Calculated properties

In experiments on OSn (P4/nmm), the formation enthalpy is -285.8 kJ/mol (298 K). Calculations on romarchite (OSn) with PBE+D3 (remark: doubtful: it includes the strain energy of another functional's geometry) yield an energy of formation of -1.21 eV/atom.
With PET-MAD-S 1.6 (machine-learned potential), we obtain for monoclinic AsGa2I in Cm (remark: doubtful: it includes the strain energy of another functional's geometry) an energy of formation of -0.23 eV/atom.
With DFT (PBEsol), we obtain for In2PSb in P3m1 an energy of formation of -0.07 eV/atom.
Calculations on monoclinic Br2ClCsSr in Pm with DFT (PBEsol) yield an energy of formation of -2.21 eV/atom.
With revPBE, we obtain for monoclinic YGaInN3 (yttrium gallium indium nitride) in Cm an energy of formation of -0.64 eV/atom.
Calculations on orthorhombic Br3Cl3Cs2Sn2 in Amm2 with DFT-LDA (remark: doubtful: it includes the strain energy of another functional's geometry) yield an energy of formation of -1.52 eV/atom.
With DFT-LDA, we obtain for monoclinic BiSb3Te6 in Pm (remark: doubtful: it includes the strain energy of another functional's geometry) an energy of formation of -0.13 eV/atom.
Calculations on orthorhombic CoPt2Cu intermetallic in Pmmm with DFT (PBE) yield an energy of formation of -0.11 eV/atom.
With DFT (PBEsol), we obtain for orthorhombic TaWMoP3 (tantalum tungsten molybdenum phosphide) in Amm2 an energy of formation of -0.76 eV/atom.
With DFT (PBEsol), we obtain for monoclinic GeN4Si2 in Pm (remark: doubtful) an energy of formation of -0.81 eV/atom.
Calculations on rhombohedral Cd2TiSnO6 (cadmium titanium tin oxide) in R3 with AM05 (remark: doubtful: it includes the strain energy of another functional's geometry) yield an energy of formation of -1.80 eV/atom.
With DFT-LDA, we obtain for orthorhombic BrGe2P in Pmn2_1 (remark: doubtful: it includes the strain energy of another functional's geometry) an energy of formation of -0.28 eV/atom.
With r²SCAN+rVV10, we obtain for a free-standing 2D crystal of r-BN in R3m (1 layer) an energy of formation of -1.35 eV/atom.
Calculations on TiNiGeSi in Pmn21 with MACE-MPA-0 (machine-learned potential) yield an energy of formation of -0.43 eV/atom.
Calculations on InAlAsN in P3m1 with DFT-LDA (remark: doubtful: it includes the strain energy of another functional's geometry) yield an energy of formation of -0.23 eV/atom.
With PET-MAD-S 1.6 (machine-learned potential), we obtain for orthorhombic GeSe2Sn in Pmn2_1 (remark: doubtful: it includes the strain energy of another functional's geometry) an energy of formation of -0.31 eV/atom.
Calculations on GeZrO4 in P21/m with MACE-MPA-0 (machine-learned potential) yield an energy of formation of -2.57 eV/atom.
Calculations on monoclinic AlInGa2Sb4 (aluminum indium gallium antimonide) in Pm with revPBE+D3(BJ) yield an energy of formation of -0.01 eV/atom.
With PET-OMAD-S (machine-learned potential), we obtain for a free-standing 2D crystal of monoclinic Bi4S3Te3 in C2/m (1 layer) (remark: doubtful: it includes the strain energy of another functional's geometry) an energy of formation of -0.25 eV/atom.
With r2SCAN meta-GGA, we obtain for HfTa3Se7O in Pmm2 (remark: doubtful: it includes the strain energy of another functional's geometry) an energy of formation of -1.06 eV/atom.
With PBE+D3, we obtain for trigonal Ga2SSe in P3m1 an energy of formation of -0.66 eV/atom.
Calculations on triclinic Br3Cl5TaY in P1 with PBE+D3(BJ) yield an energy of formation of -1.66 eV/atom.
Calculations on Lu2Si4TaNbO16 in P-4m2 with MACE-MPA-0 (machine-learned potential) yield an energy of formation of -3.11 eV/atom.
With SevenNet-l3i5 (machine-learned potential), we obtain for rhombohedral CIn2O in R3m an energy of formation of -0.18 eV/atom.